Calculated properties

When a surface Zn atom (bonded to 3 O, and to O of the adsorbate; 1.6 Å below the adsorbate-free surface's top heavy atom) beside intact adsorbed hexafluoroacetylacetone (enol) on bare amorphous InGaZnO4 (coverage 0.86 per nm²) is calculated with r2SCAN ΔSCF on r2SCAN+rVV10 geometries (remark: its lab check passed, but had no case like this; one small patch, and a learned potential made the glass; its calibration, in a metal, may not carry over; at best metastable, as a reacted form is lower; a bond of the surface opens), the BE(Zn 2p3/2) relative to E$_{vac}$ of the surface prior to adsorption (single-line experimental calibration) is 1027.30 eV.